With r²SCAN, we obtain for the complex of Br with a Si dangling bond (three Si neighbors) in the vicinity of the Si(001)/HfO2 interface (interface 1 (HfO2 on the upper Si(001) face), 0.6 Å into the Si) (remark: one site in one model; the site was built around H, so may be tight; a lower structure may be missing; not checked against measurements) a passivation reaction energy (negative if exothermic) exchanging atoms with Br2 molecules (Fermi level at mid-gap of Si) of -1.20 eV and a passivation reaction energy (negative if exothermic) from HBr, releasing 1/2 H2 (Fermi level at mid-gap of Si) of -0.67 eV.